{"formula": "Co2Ni", "sg": "Cmcm, orthorhombic", "xc": "r2SCAN", "atomic volume [Å3/atom]": 10.6}
{"formula": "AlMn4NbTi2", "sg": "P4/mmm, tetragonal", "xc": "r2SCAN", "net magnetization [μ_B/atom]": 0.63}
{"formula": "AgGeRu2", "sg": "P1, triclinic", "xc": "r2SCAN", "net magnetization [μ_B/atom]": 0.00}
{"formula": "B5CoHoO10", "sg": "P2_1/c, monoclinic", "xc": "r²SCAN+U", "mass per unit volume [g/cm³]": 4.83, "decomposition energy ΔE_d (compound minus competing phases) [meV/atom]": 2}